Calculated properties

Co2AuLa (R3m, no. 160) by r²SCAN -> density 9.579 g/cm^3, average distance from each atom to its closest neighbor 2.635 Å, unit-cell parameter a 4.130 Å, lattice parameter c 15.97 Å, d_avg (Co site to first-shell neighbours) 2.678 Å
Pb2Zn2Se3Te (Cm) by PET-OMAD-S (machine-learned potential) -> incompressibility 38 GPa
Ti2SSeTe2 (P3m1, no. 156) by r²SCAN (remark: doubtful: it includes the strain energy of another functional's geometry) -> ΔH_f -1.1 eV per atom
WBaSe4 (I41/amd, no. 141), -1% biaxial strain parallel to (001) by SCAN+rVV10 -> computed direct band gap 1.211 eV
Sn2Nb (I4/mcm, no. 140) by r²SCAN -> intrinsic resistivity at 300 K 40 μΩ cm
WBa2O5 (C2/c, no. 15) by r²SCAN -> cell volume per atom 16 Å3/atom
Rh2Nb (P63/mmc, no. 194) by r²SCAN -> intrinsic resistivity at 300 K 74 μΩ cm
GaTiSi (Cmcm, no. 63), -1.2% biaxial strain parallel to (001) by HISS -> cell volume per atom 14 Å3/atom
CdSrNBr (R-3m, no. 166) by PBEsol (remark: without LO-TO splitting) -> highest optical phonon frequency at Γ 418 cm-1
PtNi (R-3m, no. 166) by PBEsol+DMFT -> largest screened d-shell local moment in the paramagnetic phase 0.476 Bohr magnetons, largest instantaneous d-shell magnetic moment 1.066 Bohr magnetons, quasiparticle mass enhancement 1/Z 2.106
Al2In3P3As2 (R3m, no. 160) by HSE06 -> computed direct band gap 1.467 eV
Co3Ta (Fmmm, no. 69) by LDA (VWN) -> magnetic moment 0.5 μB per atom